Calculated properties

PrPd4Sb2 in P42/mnm, (221) surface / r²SCAN / surface energy γ: 1.06 J/m^2